Task: estimate the optB88-vdW//rev-vdW-DF2 result for the COH adsorbate on Mo(321) (remark: the same calculation in rev-vdW-DF2 missed its lab check).
Answer: formation energy (against CH4(g), H2O(g) and H2(g)) 0.98 eV

Task: estimate the r2SCAN with HSE06 band edges result for Cr on Zn's site in zinc-blende ZnSe (space group F-43m) (remark: less sure for a partly filled d or f shell; the host's gap may be too narrow; this method missed its lab check).
Answer: transition level above valence band (+1/0) 0.82 eV, transition level below conduction band (+1/0) 1.60 eV, transition level above valence band (0/-1) 2.03 eV and transition level below conduction band (0/-1) 0.39 eV
In the lab, ZnSe (F-43m) shows a defect level above the valence band of 0.44 eV (for Cr, single donor (0/+)), a defect level above the valence band of 2.1 eV (for Cr, acceptor (-/0), substitutional on cation site) and a defect level above the valence band of 2.26 eV (for Cr, acceptor (-/0), substitutional on cation site).

Q: What does RPBE//rev-vdW-DF2 give for the reaction Hacac* → acac* + H* on Ru/Si-terminated CsCl-type RuSi(110) (Hacac: acetylacetone (enol), acac: acetylacetonate) (remark: not checked against measurements)?
A: The reaction energy (each species adsorbed separately) is -0.11 eV.

Task: estimate the RPBE//rev-vdW-DF2 result for the reaction Ni(acac)2* → Ni(CH3C(O)CC(CH3)O)(acac)* + H* on Al/Ni-terminated NiAl(110) precovered with 7.3 CH3 per nm² (1.64 nm² cell, acac: acetylacetonate) (remark: the reactant is unbound in this method, so this means little).
Answer: activation barrier from the adsorbed reactant 3.76 eV